When Li₂CdPb (Fm3̄m) (r2SCAN-relaxed structure) is calculated with r2SCAN + SOC + Boltzmann transport with a constant mean free path (remark: the same calculation in r2SCAN missed its lab check; the mean Hall coefficient's sign depends on the scattering that is assumed), the initial slope dρ_H/dB of the ordinary Hall resistivity at 295 K (negative if electron-like) is -1.78 ×10⁻¹⁰ m³/C.

When the reaction C2* → 2 C* on Ni/Si-terminated NiSi(010) (axes b < a < c) is calculated with RPBE//rev-vdW-DF2 (remark: not checked against measurements; the surface itself rearranges), the ΔEr (each adsorbed species calculated separately) is 0.03 eV.

We ran HSE06 on the vacancy–vacancy complex (V_Hf–V_O) in ferroelectric orthorhombic hafnium dioxide (charge -3, spin 1/2, on the O site with 3 Hf at a mean 2.10 Å, about C1 symmetry, nucleus: Hf with 6 O at 2.01 to 2.24 Å, 3.5 Å from the atom with the most spin) (remark: the electron may be partly the host's own) and found that its Voronoi spin population of the atom is 0.253 electrons, its site-projected net spin of s character (PAW sphere) is 0.005 electrons, its atomic p spin population ρp (PAW sphere) is 0.008 electrons and its Nd↑ − Nd↓ in the atom's PAW sphere is 0.101 electrons.

When Al replacing Si (Al_Si) in low quartz (silicon(IV) oxide) (best-case growth conditions for incorporation, μ_Al = -6.64 eV and μ_Si = -6.86 eV with the elemental standard states as zero) is calculated with r2SCAN with HSE06 band edges (remark: not checked against measurements), the defect formation energy at the valence band maximum (q = -1) is 4.32 eV and the defect formation energy with EF halfway between the VBM and CBM is 0.42 eV.

We ran RPBE//rev-vdW-DF2 on SiCl* → Cl* + Si* on Mo(321) (remark: not checked against measurements) and found that its ΔEr (each adsorbed species calculated separately) is -1.26 eV.

We ran PBE0-D3(BJ) on the gas-phase reaction Rh(EtCp)(cod) → Rh(CH3)(cod) + cyclo[C(CH2)CHCHCHCH] (cod: 1,5-cyclooctadiene) (remark: a bond opens before this saddle, over an unknown barrier) and found that its ν_imag of the transition state (magnitude) is 369 1/cm, its C···C distance in the TS, breaking bond is 2.01 angstrom, its length of the breaking Rh-C bond in the transition state is 2.928 angstrom and its rhodium-carbon distance in the activated complex (bond being formed) is 2.264 angstrom.

When gaseous GaCl(NMe3) (name: chloro(trimethylamine)gallium) is calculated with B2GP-PLYP-D3(BJ)//ωB97X-D3(BJ) (remark: not checked against measurements; more diffuse functions might bind the anion more; the ion is at best metastable), the anion vertical detachment energy is 0.01 eV.

When an ordered monolayer of the aminosilane C22H49NSi (O-H* + R-SiMe2(NMe2) → O-SiMe2R* + HNMe2, R = octadecyl) on β-Si₃N₄(0001) terminated with 6.0 OH nm⁻² and 6.0 NH nm⁻² (2 molecules per square nanometre, with 1 in the computational cell) is calculated with r2SCAN+rVV10 on rev-vdW-DF2 geometries (remark: this kind of calculation missed its lab check; such changes were mostly too negative), the ΔWF upon coating (vacuum-level offset, band bending not included) is -1.05 eV.